DFT results

Task: estimate the DFT-r2SCAN result for a (31-2)-oriented monoclinic Ni<sub>5</sub>Os<sub>2</sub> surface (space group No. 15) (nonmagnetic calculation).
Answer: work function 5.09 eV

Q: What does DFT-r2SCAN give for a (041)-oriented orthorhombic MgIrIn<sub>2</sub> surface (space group No. 63)?
A: The work function is 3.23 eV.

Task: estimate the r²SCAN+rVV10 result for rhombohedral Pd<sub>3</sub>Te<sub>8</sub> (space group No. 148).
Answer: magnetic moment 0.00 μB/atom

Task: estimate the r²SCAN with the coupling to phonons result for β′-AgZn (space group No. 221).
Answer: Sommerfeld coefficient γ in r2SCAN, with any correction for spin-orbit coupling 1.54 mJ/(mol K²)

Task: estimate the DFT-r2SCAN result for a (010)-oriented orthorhombic Sc<sub>2</sub>SeS<sub>2</sub> surface (space group No. 71).
Answer: surface energy 0.45 J/m2

Task: estimate the DFT-HSE06 result for monoclinic Sr<sub>3</sub>Ga<sub>2</sub>Ge<sub>4</sub>O<sub>14</sub> (strontium gallogermanate) (space group No. 5).
Answer: formation energy -2.23 eV/atom

Task: estimate the the Boltzmann equation for a metal (r²SCAN, scaled by Ziman's formula, with PBEsol's spin-orbit correction) result for ScPtAl (space group Pnma).
Answer: phonon-limited resistivity at 77 K by Ziman's formula in r2SCAN, with any correction for spin-orbit coupling 5.55 μΩ cm

Q: What does derived from AMSET without the carriers' screening of phonons (r²SCAN's bands fitted to HSE06's, with spin-orbit coupling), and from the phonons' Boltzmann equation (r²SCAN) give for Cu2SiSe3 (space group Cc)?
A: The peak figure of merit with holes at 600 K for the lattice scaled from 300 K is 0.6.